AlN, Cr_Al defect, charge +1, spin 1, about C3v symmetry, nucleus: Al with 4 N at 1.88 to 1.93 Å, 3.11 Å from the atom with the most spin, mean of 3 alike by DD-PBE0 on HSE06 geometries -> quadrupole coupling eQVzz/h of ²⁷Al 3.64 MHz, net spin on the atom (in its Voronoi cell) 0.005 electrons
alpha-Al2O3, Zr_Al–Zn_Al, charge -1, spin 1/2, about C1 symmetry, nucleus: Al with 6 O at 1.81 to 2.00 Å, 3.29 Å from the atom with the most spin by HSE06 -> quadrupole coupling eQVzz/h of ²⁷Al -4.19 MHz, field-gradient asymmetry η 0.71, net spin on the atom (in its Voronoi cell) 0.005 electrons, net s spin on the atom (in its PAW sphere) 0.002 electrons, net p spin on the atom (in its PAW sphere) 0.001 electrons, net d spin on the atom (in its PAW sphere) 0.001 electrons